Relaxed structures from a DFT study of interstitial O near the interface of amorphous SiO2 on monolayer MoS2

They can include metastable forms and reference structures, such as a clean host or a free molecule. Learned potentials proposed many of the starting structures, and made any amorphous part.

A periodic cell (H8Mo16O87S32Si41, charge -1, net moment 1 μB), relaxed in r2SCAN+rVV10:
184
Lattice="12.6898 0 0 0 10.9897 0 0 0 22.2049" pbc="T T T"
S 0.816 0.202 1.596
S 3.991 0.207 1.592
S 7.162 0.203 1.589
S 10.342 0.2 1.592
S 8.749 2.943 1.582
S 11.924 2.944 1.585
S 2.403 2.954 1.596
S 5.575 2.95 1.593
S 0.825 5.703 1.593
S 3.988 5.691 1.597
S 7.151 5.683 1.584
S 10.337 5.7 1.59
S 2.41 8.444 1.621
S 5.575 8.444 1.585
S 8.754 8.451 1.581
S 11.917 8.45 1.606
Mo 3.991 2.036 3.15
Mo 7.166 2.035 3.145
Mo 10.334 2.033 3.147
Mo 8.744 4.775 3.136
Mo 11.924 4.781 3.136
Mo 7.17 7.52 3.126
Mo 10.331 7.533 3.148
Mo 5.578 10.279 3.146
Mo 8.749 10.276 3.142
Mo 0.819 2.033 3.151
Mo 2.403 4.781 3.157
Mo 5.576 4.778 3.152
Mo 0.812 7.527 3.159
Mo 3.997 7.52 3.151
Mo 2.408 10.285 3.153
Mo 11.923 10.281 3.162
S 0.827 0.206 4.713
S 3.994 0.21 4.708
S 7.166 0.204 4.705
S 10.326 0.204 4.706
S 2.403 2.946 4.713
S 5.58 2.946 4.709
S 8.75 2.953 4.703
S 11.92 2.958 4.686
S 0.807 5.692 4.713
S 3.992 5.694 4.713
S 7.169 5.696 4.699
S 10.329 5.69 4.692
S 2.407 8.447 4.709
S 5.597 8.433 4.682
S 8.739 8.44 4.692
S 11.913 8.445 4.719
O 11.952 1.105 6.989
H 4.72 8.577 7.023
O 4.524 9.418 7.445
O 9.907 1.911 7.494
H 11.989 6.794 7.464
H 9.773 0.966 7.626
O 11.117 4.014 7.591
H 10.225 8.244 7.712
O 9.621 9.009 7.671
Si 11.524 2.419 7.899
O 0.597 2.802 7.943
O 11.13 6.67 7.88
O 7.145 9.759 7.974
Si 5.622 10.021 8.469
O 5.242 0.587 8.644
Si 10.916 5.213 8.621
Si 8.385 8.989 8.699
O 3.08 2.116 8.824
O 7.969 7.486 9.125
Si 1.504 2.314 9.16
O 9.393 5.271 9.194
O 5.511 3.04 9.415
O 6.668 5.289 9.449
Si 4.521 1.771 9.464
O 11.403 2.19 9.572
O 0.948 0.867 9.741
O 12.007 5.084 9.812
Si 8.077 6.019 9.762
O 5.558 9.294 9.914
O 8.732 9.764 10.073
Si 5.565 4.418 10.239
O 4.09 5.066 10.219
Si 12.139 1.016 10.371
O 1.357 3.392 10.408
O 1.672 5.991 10.447
O 11.206 10.67 10.379
Si 0.608 4.787 10.713
O 3.731 7.571 10.66
Si 3.169 6.117 11.013
Si 9.709 10.625 10.993
O 9.111 1.151 11.106
O 4.391 1.46 11.054
Si 4.532 8.88 11.07
O 3.44 10.047 11.31
O 8.143 5.973 11.387
O 5.888 4.283 11.834
O 12.411 1.394 11.946
O 10.585 5.9 12.003
Si 3.729 0.44 12.107
O 9.17 3.577 12.189
Si 8.625 2.059 12.348
O 0.224 4.922 12.313
O 6.999 2.059 12.404
Si 9.173 5.201 12.351
O 5.425 8.663 12.415
O 0.746 10.007 12.478
O 9.714 9.999 12.505
O 3.18 5.898 12.635
O 2.356 1.078 12.657
O 12.544 7.539 12.736
Si 0.816 0.609 12.826
Si 11.915 6.059 12.901
Si 6.081 3.229 13.031
O 4.775 0.044 13.294
Si 0.709 8.708 13.428
O 7.3 10.25 13.529
Si 5.766 9.774 13.552
O 9.081 1.247 13.7
O 4.678 2.723 13.677
O 2.232 8.164 13.662
Si 8.863 10.615 13.748
O 8.892 5.521 13.905
Si 2.805 6.681 13.998
O 6.888 3.855 14.305
O 0.42 0.816 14.379
O 11.432 5.941 14.454
O 1.625 5.95 14.869
O 4.155 6.784 14.905
O 0.075 9.21 14.853
O 5.496 9.096 14.989
Si 9.923 5.972 15.058
O 9.382 10.004 15.138
Si 4.083 2.789 15.185
O 2.817 3.759 15.184
O 9.329 7.397 15.541
Si 0.289 10.674 15.524
O 3.616 1.338 15.714
Si 4.813 7.916 15.849
Si 6.778 3.631 15.904
Si 1.818 4.755 15.949
O 5.201 3.392 16.206
Si 9.259 8.843 16.247
O 9.939 4.928 16.295
O 7.605 2.304 16.372
O 0.516 3.891 16.434
O 1.664 10.648 16.373
O 11.791 0.152 16.474
O 7.381 4.865 16.775
O 3.65 8.591 16.755
Si 2.694 0.774 16.913
O 5.944 7.349 16.886
O 7.872 9.097 17.078
O 10.536 8.872 17.223
O 2.473 5.364 17.309
O 9.622 1.067 17.529
Si 8.857 4.854 17.497
O 1.892 1.979 17.631
Si 11.175 0.78 17.816
Si 8.371 2.04 17.787
Si 0.625 2.987 17.804
Si 6.69 8.36 17.937
O 3.639 0.018 17.981
Si 3.861 9.41 18.14
O 11.983 2.149 18.161
O 8.954 3.465 18.32
O 9.181 6.093 18.457
O 5.459 9.282 18.523
H 6.797 0.714 18.714
O 0.002 8.484 18.695
Si 11.168 9.044 18.697
O 7.363 1.465 18.911
Si 2.129 5.191 18.9
O 1 4.009 19.005
O 11.258 10.65 18.999
O 7.433 7.773 19.244
O 2.737 8.847 19.157
H 4.012 4.114 19.476
O 1.536 6.544 19.516
Si 8.898 7.173 19.631
Si 1.324 8.142 19.589
O 3.465 4.854 19.744
O 10.133 8.249 19.677
O 8.723 6.485 21.07
O 0.92 8.644 21.064
H 9.489 6.304 21.625
H 1.573 8.602 21.776

A periodic cell (H8Mo16O87S32Si41, charge -2), relaxed in r2SCAN+rVV10:
184
Lattice="12.6898 0 0 0 10.9897 0 0 0 22.2049" pbc="T T T"
S 1.767 2.536 1.832
S 4.942 2.535 1.826
S 8.122 2.536 1.826
S 11.292 2.536 1.819
S 0.185 5.278 1.818
S 3.355 5.276 1.818
S 6.534 5.267 1.808
S 9.706 5.275 1.821
S 1.775 8.035 1.837
S 4.937 8.033 1.803
S 8.124 8.038 1.802
S 11.291 8.04 1.808
S 0.185 10.791 1.827
S 3.351 10.786 1.823
S 6.529 10.788 1.818
S 9.706 10.792 1.816
Mo 6.533 7.109 3.344
Mo 0.178 1.629 3.389
Mo 3.357 1.623 3.385
Mo 6.533 1.625 3.379
Mo 9.712 1.625 3.385
Mo 1.771 4.369 3.382
Mo 4.945 4.368 3.375
Mo 8.12 4.367 3.378
Mo 11.292 4.363 3.374
Mo 0.18 7.113 3.368
Mo 3.361 7.107 3.368
Mo 9.706 7.117 3.364
Mo 1.769 9.873 3.383
Mo 4.942 9.864 3.369
Mo 8.122 9.87 3.366
Mo 11.285 9.873 3.373
S 1.768 2.541 4.949
S 4.947 2.541 4.941
S 8.126 2.536 4.946
S 11.284 2.541 4.95
S 0.182 5.283 4.937
S 3.36 5.284 4.936
S 6.534 5.292 4.926
S 9.705 5.292 4.934
S 1.769 8.027 4.931
S 4.956 8.015 4.899
S 8.107 8.027 4.908
S 11.287 8.041 4.908
S 0.175 10.784 4.947
S 3.36 10.78 4.938
S 6.53 10.779 4.923
S 9.7 10.787 4.944
O 10.625 1.423 7.35
O 9.654 8.696 7.485
H 10.371 8.043 7.619
H 4.84 8.401 7.558
O 4.78 9.36 7.591
O 11 4.118 7.728
O 11.537 6.74 7.665
H 12.47 6.971 7.689
O 7.412 9.924 7.945
Si 10.444 2.656 8.287
O 5.447 0.708 8.425
Si 5.895 10.15 8.462
Si 11.144 5.446 8.618
Si 8.582 9.017 8.632
H 8.271 2.301 8.662
O 8.893 3.028 8.727
O 1.305 4.146 8.66
O 3.365 2.305 8.801
O 9.654 5.809 9.162
O 0.994 1.442 9.322
Si 1.908 2.821 9.327
O 7.884 7.696 9.265
Si 4.796 1.85 9.368
O 5.857 3.06 9.374
O 6.94 5.352 9.382
O 11.306 2.546 9.729
O 12.202 5.397 9.811
Si 8.243 6.216 9.787
O 9.198 9.776 9.903
O 5.894 9.633 9.993
O 4.366 5.087 10.07
Si 12.306 1.387 10.186
Si 5.847 4.469 10.151
O 2.02 6.195 10.215
O 11.516 10.945 10.206
Si 0.993 4.888 10.349
O 4.229 7.612 10.431
O 1.845 3.486 10.834
Si 3.492 6.219 10.815
Si 10.047 10.734 10.838
O 4.674 1.413 10.923
O 9.248 1.163 10.987
Si 4.862 8.948 11.015
O 3.676 10.014 11.312
O 8.313 6.044 11.409
O 0.055 1.58 11.759
O 6.117 4.355 11.755
O 10.78 5.98 11.913
Si 4.006 0.45 12.021
O 0.57 5.185 12.046
O 9.382 3.637 12.076
Si 8.849 2.12 12.223
O 7.227 2.124 12.348
Si 9.406 5.256 12.296
O 0.953 10.147 12.316
O 3.506 6.064 12.449
O 5.715 8.687 12.377
O 10.078 10.102 12.355
O 2.65 1.116 12.567
O 12.656 7.731 12.579
Si 1.074 0.745 12.661
Si 12.191 6.17 12.676
Si 6.335 3.32 12.953
O 5.096 0.109 13.189
Si 0.897 8.836 13.251
O 7.631 10.274 13.395
O 2.411 8.255 13.476
Si 6.086 9.841 13.46
O 9.36 1.318 13.564
O 4.949 2.817 13.63
Si 9.192 10.682 13.592
Si 3.046 6.799 13.803
O 9.211 5.507 13.883
O 0.644 0.958 14.211
O 7.151 3.988 14.198
O 11.773 6.004 14.278
O 1.903 6.025 14.683
O 4.383 6.939 14.744
O 0.324 9.35 14.704
Si 10.3 6.042 14.941
O 5.795 9.217 14.92
O 9.712 10.087 14.993
Si 4.393 2.919 15.145
O 3.117 3.864 15.168
O 9.693 7.482 15.393
Si 0.566 10.813 15.354
O 3.973 1.463 15.696
Si 5.057 8.024 15.72
Si 7.093 3.778 15.795
Si 2.069 4.889 15.814
O 5.52 3.559 16.142
Si 9.576 8.923 16.094
O 7.904 2.432 16.239
O 1.967 10.782 16.164
O 0.781 4.002 16.305
O 10.336 5.08 16.254
O 12.108 0.278 16.361
O 3.898 8.694 16.636
O 7.747 4.995 16.657
Si 2.965 0.876 16.808
O 6.181 7.427 16.757
O 8.158 9.15 16.891
O 10.825 8.984 17.109
O 2.654 5.577 17.175
O 9.903 1.153 17.382
Si 9.21 4.962 17.407
O 2.133 2.066 17.516
Si 8.668 2.143 17.647
Si 11.46 0.897 17.686
Si 0.887 3.102 17.672
Si 6.964 8.454 17.768
O 3.848 0.093 17.912
O 12.235 2.282 18.041
Si 4.12 9.49 18.029
O 9.274 3.55 18.197
O 9.481 6.152 18.446
O 5.736 9.387 18.363
H 7.063 0.839 18.544
O 0.28 8.61 18.619
Si 11.443 9.17 18.587
O 7.651 1.566 18.765
Si 2.372 5.331 18.765
O 1.276 4.122 18.872
O 11.54 10.777 18.878
H 4.365 4.376 19.116
O 7.714 7.891 19.083
O 3.021 8.893 19.061
O 3.756 4.989 19.532
O 1.768 6.635 19.478
Si 9.169 7.3 19.536
Si 1.591 8.24 19.523
O 10.382 8.403 19.56
O 9.046 6.612 20.982
O 1.198 8.774 20.99
H 8.908 7.146 21.772
H 1.668 8.491 21.783

A periodic cell (H8Mo16O87S32Si41, charge +1, net moment 1 μB), relaxed in r2SCAN+rVV10:
184
Lattice="12.6898 0 0 0 10.9897 0 0 0 22.2049" pbc="T T T"
S 1.071 0.245 1.248
S 2.683 3.043 1.247
S 1.094 5.799 1.245
S 4.247 0.277 1.284
S 7.406 0.281 1.308
S 10.568 0.254 1.267
S 5.834 3.035 1.307
S 8.97 3.034 1.286
S 12.161 3.026 1.267
S 4.255 5.778 1.31
S 10.549 5.789 1.275
S 2.68 8.511 1.299
S 5.828 8.518 1.31
S 8.981 8.524 1.306
S 12.152 8.508 1.292
S 7.379 5.758 1.358
Mo 1.103 2.093 2.775
Mo 4.236 2.117 2.831
Mo 10.552 2.089 2.813
Mo 2.648 4.859 2.826
Mo 12.172 4.907 2.778
Mo 1.071 7.608 2.826
Mo 10.568 7.6 2.846
Mo 2.652 10.352 2.83
Mo 12.168 10.352 2.822
Mo 7.411 2.112 2.862
Mo 5.81 4.845 2.889
Mo 9.001 4.851 2.859
Mo 4.243 7.606 2.868
Mo 7.412 7.608 2.87
Mo 8.996 10.35 2.853
Mo 5.82 10.353 2.858
S 12.199 3.051 4.225
S 1.061 0.297 4.37
S 4.224 0.295 4.381
S 7.41 0.276 4.412
S 10.593 0.278 4.38
S 2.633 3.02 4.372
S 5.811 3.005 4.419
S 9.017 3.014 4.409
S 1.053 5.774 4.37
S 4.211 5.766 4.416
S 7.418 5.765 4.427
S 10.606 5.763 4.393
S 2.641 8.53 4.398
S 5.828 8.526 4.415
S 9.002 8.521 4.412
S 12.171 8.527 4.384
O 12.293 3.152 5.684
H 3.974 9.038 6.985
O 4.521 9.827 7.005
O 11.089 1.314 7.234
H 10.647 0.58 7.674
O 9.425 8.924 7.691
H 10.007 8.146 7.76
O 10.855 3.92 7.863
H 11.915 6.831 7.881
O 10.989 6.606 8.015
O 6.972 9.725 8.031
O 0.579 2.705 8.097
Si 11.633 2.531 8.16
Si 5.415 10.02 8.351
Si 10.738 5.205 8.84
Si 8.213 8.976 8.762
O 5.212 0.541 8.882
O 3.029 2.048 9.039
O 7.807 7.501 9.277
Si 1.472 2.249 9.38
O 9.224 5.288 9.388
O 4.924 8.941 9.444
O 5.437 3.033 9.608
Si 4.492 1.737 9.683
O 11.324 2.168 9.739
O 6.512 5.305 9.669
O 0.841 0.814 9.879
O 11.912 5.051 9.939
Si 7.908 6.056 9.961
O 8.6 9.824 10.074
O 11.076 10.66 10.422
Si 12.047 0.961 10.548
Si 5.452 4.394 10.477
O 3.965 5.014 10.462
O 1.229 3.353 10.562
O 1.565 5.949 10.633
Si 0.492 4.76 10.89
Si 4.407 8.862 10.963
Si 9.57 10.634 11.043
O 3.611 7.503 11.132
O 9.002 1.168 11.179
O 4.364 1.456 11.272
Si 3.037 6.03 11.296
O 3.377 10.068 11.281
O 8.008 6.029 11.576
O 5.674 8.956 11.978
O 12.321 1.289 12.114
O 5.789 4.237 12.065
O 10.459 5.889 12.147
Si 3.655 0.368 12.23
O 9.034 3.583 12.261
Si 8.533 2.054 12.456
O 0.072 4.863 12.466
Si 9.038 5.199 12.496
O 9.605 9.975 12.528
O 6.911 2.013 12.57
O 2.272 1.01 12.742
O 0.685 9.918 12.655
O 2.953 5.703 12.889
O 12.425 7.486 12.935
Si 0.754 0.519 12.992
Si 11.779 6.013 13.069
Si 5.98 3.151 13.246
Si 5.797 9.709 13.417
O 4.643 10.861 13.424
Si 0.617 8.635 13.634
O 7.251 10.338 13.635
O 9.085 1.24 13.769
Si 8.83 10.613 13.812
O 4.574 2.638 13.892
O 2.117 8.042 13.871
O 8.754 5.46 14.054
Si 2.639 6.546 14.236
O 0.409 0.762 14.544
O 6.804 3.728 14.531
O 11.302 5.847 14.609
O 5.587 8.644 14.6
O 12.68 9.183 15.045
O 1.456 5.875 15.143
O 4.004 6.62 15.118
Si 9.795 5.879 15.209
O 9.385 9.929 15.151
Si 3.977 2.711 15.405
O 2.784 3.769 15.472
O 9.235 7.316 15.697
Si 0.176 10.657 15.707
Si 4.839 7.839 15.766
O 3.401 1.281 15.883
Si 6.703 3.471 16.127
Si 1.718 4.703 16.231
Si 9.208 8.81 16.292
O 5.139 3.19 16.441
O 9.81 4.798 16.41
O 3.825 8.849 16.533
O 11.624 0.204 16.557
O 7.575 2.167 16.589
O 0.437 3.802 16.696
O 1.467 10.639 16.683
O 5.927 7.335 16.879
O 7.275 4.72 17.005
O 7.814 9.131 17.084
Si 2.557 0.745 17.151
O 10.481 8.855 17.274
O 2.322 5.348 17.605
Si 8.781 4.723 17.652
O 9.531 0.909 17.886
O 1.835 1.955 17.947
Si 6.663 8.346 17.933
Si 11.118 0.699 18
Si 8.3 1.931 18.033
Si 0.534 2.93 18.08
Si 3.872 9.373 18.065
O 3.548 10.958 18.166
O 11.905 2.06 18.408
O 8.916 3.362 18.516
O 9.152 5.974 18.578
O 12.669 8.28 18.65
O 5.434 9.236 18.556
Si 11.178 8.922 18.717
H 6.637 0.717 18.945
O 2.739 8.555 18.881
O 11.377 10.503 19.102
O 7.245 1.432 19.155
Si 2.002 5.136 19.194
O 7.436 7.748 19.222
O 0.851 3.974 19.286
Si 1.335 8.075 19.542
H 3.855 3.993 19.683
Si 8.883 7.138 19.652
O 10.142 8.168 19.725
O 1.471 6.501 19.874
O 3.336 4.728 20.02
O 1.116 8.883 20.941
H 0.744 9.767 20.865
O 8.774 6.54 21.148
H 8.046 5.929 21.296

A periodic cell (H8Mo16O87S32Si41, net moment 2 μB), relaxed in r2SCAN+rVV10:
184
Lattice="12.6898 0 0 0 10.9897 0 0 0 22.2049" pbc="T T T"
S 0.92 0.377 1.64
S 4.089 0.386 1.645
S 7.257 0.382 1.637
S 10.441 0.375 1.63
S 2.508 3.132 1.644
S 5.672 3.128 1.644
S 8.844 3.12 1.628
S 12.027 3.122 1.626
S 0.927 5.878 1.639
S 4.088 5.871 1.645
S 7.245 5.858 1.631
S 10.436 5.871 1.634
S 5.67 8.623 1.627
S 8.852 8.622 1.619
S 2.51 8.623 1.665
S 12.019 8.625 1.651
Mo 0.919 2.21 3.192
Mo 4.09 2.216 3.2
Mo 7.263 2.215 3.192
Mo 10.436 2.207 3.186
Mo 8.839 4.95 3.178
Mo 2.505 4.958 3.202
Mo 5.673 4.956 3.2
Mo 12.025 4.957 3.179
Mo 0.909 7.703 3.201
Mo 4.096 7.702 3.197
Mo 7.264 7.698 3.164
Mo 10.431 7.704 3.187
Mo 2.508 10.461 3.202
Mo 5.676 10.454 3.193
Mo 8.846 10.451 3.182
Mo 12.022 10.459 3.204
S 0.921 0.387 4.747
S 7.266 0.381 4.744
S 10.431 0.385 4.728
S 8.85 3.131 4.741
S 12.021 3.13 4.716
S 7.266 5.876 4.741
S 10.428 5.863 4.73
S 5.698 8.612 4.728
S 8.836 8.613 4.718
S 4.096 0.385 4.755
S 2.502 3.126 4.758
S 5.679 3.126 4.757
S 0.909 5.868 4.753
S 4.092 5.874 4.76
S 2.504 8.621 4.751
S 12.01 8.617 4.757
O 11.916 1.16 6.849
H 4.428 8.388 7.349
O 9.881 1.872 7.447
O 4.453 9.344 7.44
O 11.088 3.997 7.571
H 10.181 8.164 7.729
O 9.567 8.918 7.652
H 9.704 0.979 7.764
Si 11.51 2.41 7.868
O 0.57 2.757 7.928
O 7.089 9.674 7.937
O 11.159 6.654 7.965
H 12.083 6.924 7.963
Si 5.572 9.949 8.454
O 5.213 0.523 8.59
Si 10.89 5.171 8.642
Si 8.328 8.918 8.685
O 3.045 2.04 8.79
Si 1.476 2.241 9.146
O 7.923 7.419 9.129
O 9.351 5.209 9.16
Si 4.492 1.699 9.432
O 5.473 2.973 9.38
O 6.635 5.218 9.433
O 11.359 2.1 9.512
O 0.898 0.788 9.682
O 11.976 4.983 9.822
Si 8.04 5.949 9.759
O 5.518 9.223 9.894
O 8.677 9.723 10.037
Si 5.529 4.345 10.22
O 4.055 4.996 10.192
Si 12.097 0.933 10.333
O 11.156 10.594 10.333
O 1.323 3.304 10.399
O 1.638 5.907 10.427
O 3.692 7.502 10.612
Si 0.583 4.702 10.725
O 4.361 1.376 11.015
Si 3.138 6.048 10.992
Si 9.665 10.559 10.971
O 9.088 1.091 11.083
Si 4.489 8.807 11.053
O 3.397 9.976 11.28
O 8.121 5.893 11.379
O 5.851 4.208 11.81
O 12.374 1.32 11.898
O 10.564 5.822 11.998
Si 3.691 0.368 12.078
O 9.148 3.503 12.177
Si 8.595 1.989 12.335
O 0.202 4.844 12.317
O 6.97 1.992 12.381
Si 9.151 5.125 12.351
O 5.377 8.587 12.396
O 0.704 9.936 12.444
O 9.673 9.924 12.474
O 2.314 1.013 12.609
O 3.155 5.844 12.611
O 12.519 7.463 12.719
Si 0.777 0.538 12.792
Si 11.89 5.985 12.904
Si 6.05 3.159 13.013
O 4.735 10.961 13.263
Si 0.677 8.643 13.406
Si 5.726 9.702 13.531
O 7.261 10.174 13.496
O 2.204 8.107 13.635
O 9.047 1.166 13.679
O 4.646 2.651 13.652
Si 8.823 10.536 13.725
O 8.87 5.443 13.903
Si 2.775 6.625 13.977
O 0.38 0.753 14.341
O 6.855 3.792 14.282
O 11.406 5.872 14.454
O 1.59 5.891 14.836
O 0.04 9.15 14.826
O 4.122 6.724 14.887
O 5.458 9.035 14.971
O 2.777 3.694 15.144
Si 9.896 5.899 15.06
O 9.344 9.924 15.112
Si 4.046 2.729 15.159
O 9.296 7.323 15.536
Si 0.253 10.616 15.493
O 3.585 1.278 15.691
Si 4.777 7.854 15.835
Si 6.739 3.574 15.883
Si 1.782 4.692 15.913
O 5.16 3.344 16.179
Si 9.233 8.773 16.232
O 9.911 4.863 16.303
O 1.629 10.59 16.34
O 11.755 0.099 16.442
O 7.557 2.242 16.352
O 0.479 3.834 16.402
O 3.614 8.527 16.742
O 7.348 4.805 16.757
Si 2.656 0.716 16.886
O 5.911 7.292 16.872
O 7.852 9.029 17.075
O 10.52 8.808 17.197
O 2.445 5.299 17.271
O 9.583 1.008 17.498
Si 8.816 4.786 17.493
O 1.851 1.919 17.601
Si 11.137 0.728 17.784
Si 8.326 1.97 17.765
Si 0.586 2.931 17.771
Si 6.656 8.304 17.922
O 3.596 10.949 17.96
O 11.942 2.097 18.132
Si 3.827 9.354 18.121
O 8.9 3.394 18.313
O 9.132 6.017 18.47
O 5.427 9.232 18.503
H 6.734 0.649 18.66
O 12.657 8.43 18.721
Si 11.136 8.993 18.677
O 7.322 1.375 18.884
Si 2.101 5.127 18.86
O 0.966 3.953 18.973
O 11.223 10.599 18.971
O 7.385 7.713 19.239
O 2.711 8.791 19.151
H 4.038 4.119 19.346
O 1.509 6.478 19.486
Si 8.856 7.126 19.615
Si 1.305 8.074 19.579
O 3.44 4.781 19.699
O 10.09 8.203 19.652
O 8.709 6.478 21.086
O 0.945 8.54 21.086
H 9.516 6.302 21.581
H 1.668 8.605 21.72

A periodic cell (H8Mo16O87S32Si41, charge -2), relaxed in r2SCAN+rVV10:
184
Lattice="12.6898 0 0 0 10.9897 0 0 0 22.2049" pbc="T T T"
S 1.541 2.359 1.823
S 4.71 2.364 1.837
S 7.884 2.365 1.833
S 11.057 2.361 1.818
S 3.127 5.097 1.83
S 6.296 5.1 1.831
S 9.467 5.098 1.825
S 12.646 5.089 1.816
S 1.551 7.851 1.833
S 4.708 7.854 1.827
S 7.875 7.865 1.82
S 11.049 7.856 1.796
S 3.126 10.607 1.828
S 6.295 10.61 1.83
S 9.462 10.617 1.815
S 12.647 10.614 1.816
Mo 3.118 1.446 3.386
Mo 6.3 1.451 3.388
Mo 9.478 1.451 3.385
Mo 12.642 1.451 3.377
Mo 1.541 4.181 3.388
Mo 4.709 4.193 3.394
Mo 7.885 4.191 3.389
Mo 11.059 4.186 3.377
Mo 3.126 6.925 3.383
Mo 6.301 6.937 3.375
Mo 9.465 6.941 3.365
Mo 12.638 6.929 3.354
Mo 1.536 9.692 3.378
Mo 4.709 9.689 3.385
Mo 7.889 9.694 3.38
Mo 11.052 9.698 3.357
S 11.06 2.363 4.948
S 6.3 5.111 4.946
S 9.476 5.117 4.938
S 12.645 5.102 4.933
S 1.524 7.847 4.929
S 4.712 7.843 4.926
S 7.886 7.856 4.933
S 11.059 7.865 4.885
S 3.117 10.603 4.943
S 6.3 10.609 4.931
S 9.479 10.614 4.94
S 12.631 10.606 4.937
S 1.532 2.358 4.953
S 4.708 2.36 4.952
S 7.895 2.359 4.955
S 3.115 5.098 4.955
H 12.532 6.756 7.344
H 4.976 8.523 7.365
O 10.296 1.421 7.518
O 1.535 3.669 7.522
O 9.738 8.705 7.476
O 11.605 6.705 7.597
H 10.464 8.068 7.604
O 4.861 9.451 7.587
O 10.957 4.09 7.746
O 7.508 9.937 7.93
Si 10.342 2.688 8.415
O 5.604 0.769 8.468
Si 6.004 10.202 8.455
Si 11.2 5.44 8.562
Si 8.685 9.057 8.63
O 3.407 2.194 8.809
H 8.147 2.635 8.766
Si 1.872 2.809 8.764
O 8.883 3.193 9.032
O 0.964 1.441 9.092
O 9.78 5.894 9.202
O 5.856 3.174 9.301
O 7.995 7.746 9.299
Si 4.861 1.9 9.356
O 7.005 5.44 9.389
O 12.354 5.366 9.688
O 11.342 2.591 9.765
Si 8.338 6.26 9.797
O 9.31 9.818 9.896
O 5.998 9.659 9.983
Si 12.405 1.442 10.103
Si 5.889 4.552 10.121
O 4.41 5.197 10.075
O 11.621 0.01 10.232
O 1.693 3.659 10.213
O 2.042 6.276 10.312
Si 0.979 5.049 10.541
O 4.239 7.721 10.459
Si 3.555 6.317 10.843
Si 10.146 10.781 10.834
O 4.835 1.531 10.946
O 9.328 1.191 11.011
Si 4.941 9.038 11.009
O 3.79 10.141 11.295
O 8.425 6.053 11.418
O 0.282 1.672 11.638
O 6.163 4.412 11.723
O 10.911 6.03 11.933
Si 4.144 0.561 12.02
O 9.545 3.674 12.12
Si 8.96 2.17 12.234
O 0.613 5.165 12.157
Si 9.526 5.29 12.306
O 1.09 10.203 12.284
O 7.342 2.222 12.367
O 5.775 8.753 12.381
O 10.186 10.138 12.355
O 3.573 6.13 12.475
Si 1.209 0.811 12.601
O 2.781 1.213 12.576
O 0.146 7.752 12.59
Si 12.269 6.246 12.771
Si 6.419 3.407 12.936
O 5.211 0.186 13.201
Si 1.034 8.916 13.246
O 7.732 10.316 13.367
O 2.548 8.352 13.504
Si 6.183 9.902 13.455
O 9.461 1.358 13.575
O 5.042 2.886 13.624
Si 9.29 10.723 13.579
Si 3.163 6.889 13.836
O 9.325 5.566 13.889
O 0.713 1.031 14.136
O 7.21 4.119 14.176
O 11.85 6.116 14.351
O 2.002 6.124 14.706
O 0.413 9.435 14.673
O 4.502 7.005 14.767
O 5.913 9.282 14.922
Si 10.358 6.111 14.99
O 9.79 10.129 14.989
Si 4.483 2.999 15.135
O 3.206 3.95 15.143
Si 0.639 10.912 15.305
O 9.722 7.534 15.435
O 4.058 1.549 15.694
Si 5.173 8.103 15.737
Si 7.172 3.881 15.772
Si 2.174 4.969 15.824
O 5.604 3.645 16.132
Si 9.654 8.992 16.112
O 2.037 10.886 16.123
O 7.997 2.537 16.194
O 12.174 0.382 16.303
O 0.874 4.092 16.294
O 10.409 5.138 16.289
O 7.82 5.09 16.65
O 4.003 8.776 16.637
Si 3.041 0.958 16.794
O 6.288 7.515 16.786
O 8.258 9.246 16.938
O 10.937 9.045 17.085
O 2.768 5.63 17.191
O 9.975 1.24 17.354
Si 9.264 5.038 17.432
O 2.21 2.148 17.505
Si 11.534 0.984 17.642
Si 8.728 2.218 17.615
Si 0.965 3.184 17.66
Si 7.06 8.541 17.805
O 3.912 0.167 17.899
O 12.305 2.369 18.004
Si 4.211 9.572 18.034
O 9.307 3.62 18.21
O 5.828 9.482 18.377
H 7.137 0.863 18.474
O 9.538 6.231 18.463
O 0.395 8.704 18.603
Si 11.555 9.251 18.561
O 7.692 1.614 18.698
Si 2.456 5.394 18.78
O 11.634 10.862 18.83
O 1.345 4.197 18.866
O 7.806 7.972 19.12
O 3.12 8.965 19.064
H 4.391 4.355 19.241
O 1.852 6.71 19.468
Si 1.689 8.316 19.525
O 10.503 8.481 19.542
O 3.818 5.046 19.577
Si 9.273 7.397 19.556
O 9.152 6.789 21.037
O 1.291 8.844 20.991
H 9.749 7.089 21.729
H 1.661 8.474 21.802
